lead-doped 4H-SiC (P6_3mc) containing 3.0×10²¹ cm⁻³ of substitutional Pb_C (6.25% of that sublattice), periodic neutral impurity centers of 3m symmetry, hexagonal site with a first shell of 4 Si, pristine r2SCAN lattice vectors, non-SOC calculation by TASK on r2SCAN geometries (remark: not checked against measurements; the structure may be peculiar to so small a cell; another form is close in energy, and other methods may prefer it; a negative gap means that bands overlap; the doped cell is a semimetal) => calculated bandgap from the top of the filled bands to the bottom of the empty bands in the doped cell, on the sampled k-mesh -0.777 eV